DFT results

rev-vdW-DF2//r2SCAN+rVV10 predicts that the etch step (*O)3Si(CH3) + HF(g) + HF(g) → (*O)2SiF(CH3) + *OH + HF(g) (HF breaking the Si-O back bond, with a second HF as the proton's relay) on Si-CH3-terminated α-cristobalite SiO2(101) at 4.9 groups nm⁻² (A_cell = 1.63 nm²) (remark: r2SCAN+rVV10 missed its lab check on barriers; a higher saddle may lie on the way; the saddle covers only a later part of the step) has an E(TS) − E(adsorbed reactants) of 1.38 eV and a ΔE‡ measured from the separated reactants of 0.48 eV.
HSE06-D3(BJ)//r2SCAN+rVV10 predicts that the etch step (*N)SiF3 + HF(g) + NH3(g) → *NH + NH3(g) + SiF4(g) (HF breaking the last Si-N back bond, with NH3 as the proton's relay; once the site has reacted with 2 HF) on (0001)-oriented β-Si3N4 capped with F and NH at respective areal densities of 6.0 and 6.0 per nm² (A_cell = 1.50 nm²) (remark: r2SCAN+rVV10 missed its lab check on barriers) has an E(TS) − E(adsorbed reactants) of 1.19 eV, a ΔE‡ measured from the separated reactants of -0.02 eV, an activation energy of the reverse reaction starting from the adsorbed products of 1.44 eV and a largest forward energy span between any two states of the reaction profile, including desorption of 1.19 eV.
HSE06-D3(BJ)//r2SCAN+rVV10 with a ωB97M-V cluster correction predicts that the reaction Si2H5* + H* → SiH2* + SiH4(g) (elimination from an adsorbed fragment; the group's SiH3 leaves with the other site's H, and its Si atom bonds to that site) at neighbouring atoms of two dimers in one row (Ge-Si2H5 and Ge-H) on 2×1-reconstructed Ge(001), otherwise H-terminated (in-plane supercell area 2.56 nm²) (remark: not checked against measurements; a lower path may exist) has an E_act of 2.50 eV and a reverse reaction barrier relative to the adsorbed product state of 1.61 eV.
RPBE//r2SCAN+rVV10 predicts that the reaction Br* + H* → HBr(g) (recombinative desorption) at two neighbouring top atoms (Si-Br and Si-H) on otherwise H-terminated Si(111) (A_cell = 1.15 nm²) (remark: r2SCAN+rVV10 missed its lab check on barriers; the products lie above the transition state; the saddle covers only part of the step) has a barrier height ΔE‡ of 2.76 eV and a maximum rise in energy from any state to a later one on the full reaction and desorption profile of 2.88 eV.
RPBE//r2SCAN+rVV10 gives the reaction O-H* + In(acac)3 → O-In(acac)2* + Hacac (first ligand exchange) on OH-covered wurtzite ZnO(0001) with 5.6 bridging OH groups per nm² (in-plane supercell area 1.08 nm²) (remark: r2SCAN+rVV10 missed its lab check on barriers; a higher saddle may lie on the way; crowded by its periodic images; the polar slab has an unscreened field) a surface reaction barrier from the adsorbed reactant, E_act of 0.85 eV, an apparent barrier referenced to separated reactants of 1.70 eV and a reverse reaction barrier relative to the adsorbed product state of 0.20 eV.
rev-vdW-DF2//r2SCAN+rVV10 predicts that the etch step H2O2(g) → H2O (near the surface, with no covalent bond to it) + O (on its neighbour Si and a further Si), with the surface's Si-Si parted (the first reaction of H2O2 near the Ge-Si back bond of (*Si)2(*SiH)GeH) on Si0.5Ge0.5(100)-(2×1) slab with every dimer atom bonded to a single H (near the site: one Si atom starts bonded to Si at 2.35, Ge at 2.38, Ge at 2.40, Ge at 2.41 Å, 1.22 nm² cell) (remark: r2SCAN+rVV10 missed its lab check on barriers; another bond may react more easily; one random arrangement of the alloy) has a forward activation barrier starting from the adsorbed reactant of 0.46 eV, an energy of the TS referenced to the separated reactants of 0.19 eV, an activation energy of the reverse reaction of 4.94 eV and a max_(i<j) (E_j − E_i) along the reaction path of 0.46 eV.